{"compound": "Zn3CdSe2Te2", "space_group": "Pm, #6", "method": "Stillinger-Weber (force field)", "lowest optical phonon at the zone centre (negative if imaginary) [cm⁻¹]": 67.50}
{"compound": "Al2FeZr3C", "space_group": "Fd-3m, #227", "method": "PBE", "volume [Å³ per atom]": 16}
{"compound": "Ga2CO", "space_group": "R-3m, #166", "method": "TPSS", "remark": "doubtful: it includes the strain energy of another functional's geometry", "formation energy [eV per atom]": -0.3}
{"compound": "NbBiCl8", "space_group": "C2/m, #12", "method": "PET-OMat-S+D3(BJ) (machine-learned potential)", "volume [Å³ per atom]": 28}